Computed values

Compound; Space group; System; Functional; Result
Ba3ScTi2O9; P-3m1; Zr_Ti center, 1 of 4 replaced; DFT-PBEsol; "density of states N(E) averaged over approximately EF ± 0.4 eV 0.565 states/eV per atom; spin polarization around the Fermi energy -12.69 %; net magnetic moment of the simulation cell (spin only) 0.985 μB; max. atomic spin moment ms 0.106 μB"
W2N; P63/mmc; O_N center, 1 of 8 replaced; DFT-PBEsol; density of states N(E) averaged over approximately EF ± 0.4 eV 0.571 states/eV per atom
Co3ZnGa2; P4/mmm; Fe_Co center (next to 8 Ga), 1 of 12 replaced; DFT (r2SCAN); density of states N(E) averaged over approximately EF ± 0.4 eV 0.518 states/eV per atom
Sc3Ir2In3; P-62m; Sc_Ir^0 center, 24-site supercell; AM05; density of states N(E) averaged over approximately EF ± 0.4 eV 0.612 states/eV per atom
Sr2AuZn4Sn3; C222; -; r2SCAN+rVV10; density of states N(E) averaged over approximately EF ± 0.4 eV 0.298 states/eV per atom
Ca2Ni4ZnP3; P-4m2; -; DFT (r2SCAN); density of states N(E) averaged over approximately EF ± 0.4 eV 0.508 states/eV per atom
Ca3Au2Zn9; C2/m; V_Ca^0 center (next to 2 Au and 14 Zn), 28-site supercell; DFT-PBEsol; density of states N(E) averaged over approximately EF ± 0.4 eV 0.396 states/eV per atom
Mg2Ni3B; R-3m; Al_Ni center, 1 of 12 replaced; DFT-PBEsol; density of states N(E) averaged over approximately EF ± 0.4 eV 0.417 states/eV per atom
Ir3Al4; R-3m; neutral Al-on-Ir antisite (11-fold site), 28-atom cell; hybrid DFT (HSE06); density of states N(E) averaged over approximately EF ± 0.4 eV 0.228 states/eV per atom
Zr2SeTe3; P-3m1; -; DFT (LDA); density of states N(E) averaged over approximately EF ± 0.4 eV 0.300 states/eV per atom
ordered TaAs0.4P0.6; P-6m2; Ge_As center, 1 of 6 replaced; MGGAC; density of states N(E) averaged over approximately EF ± 0.4 eV 0.246 states/eV per atom
Ba4Zn; I4/m; -; HSE12s; density of states N(E) averaged over approximately EF ± 0.4 eV 1.160 states/eV per atom
δ′-NbN; -; F_N center, doped with 12.5% fluorine; DFT (r2SCAN); density of states N(E) averaged over approximately EF ± 0.4 eV 0.323 states/eV per atom
A15 V3Au; -; -; r2SCAN+SOC; density of states N(E) averaged over approximately EF ± 0.4 eV 1.334 states/eV per atom
Ti2Rh; Cmcm; -; BEEF-vdW; density of states N(E) averaged over approximately EF ± 0.4 eV 0.988 states/eV per atom
RhSn2; I4/mcm; In_Sn center, 1 of 16 replaced; hybrid DFT (HSE06); density of states N(E) averaged over approximately EF ± 0.4 eV 0.289 states/eV per atom
BaSr2Pd; Cmcm; Ca_Sr center, 1 of 12 replaced; DFT (r2SCAN); density of states N(E) averaged over approximately EF ± 0.4 eV 0.771 states/eV per atom
HfPt3Se8; P-3m1; V_Se^0 center (site 4 of 4), 36-site supercell; r2SCAN+D3(BJ); density of states N(E) averaged over approximately EF ± 0.4 eV 0.220 states/eV per atom
TaTiMoAl8Ni; P3m1; -; N12-SX; density of states N(E) averaged over approximately EF ± 0.4 eV 0.254 states/eV per atom
Sc2BiS; R-3m; W_Bi center, 1 of 7 replaced; rVV10; density of states N(E) averaged over approximately EF ± 0.4 eV 0.651 states/eV per atom
RhPtAg; P4/nmm; Ni_Pt center, doped with 25% nickel; AM05; density of states N(E) averaged over approximately EF ± 0.4 eV 1.047 states/eV per atom
SrIrCuZn; R3m; -; hybrid DFT (HSE06); density of states N(E) averaged over approximately EF ± 0.4 eV 0.349 states/eV per atom
Sr3Pt4Zn4; I-42m; -; HSEsol; density of states N(E) averaged over approximately EF ± 0.4 eV 0.294 states/eV per atom
Ti2W2AlC3; P63mc; B_C center (site 1 of 3), doped with 16.7% boron; DFT (r2SCAN); density of states N(E) averaged over approximately EF ± 0.4 eV 0.242 states/eV per atom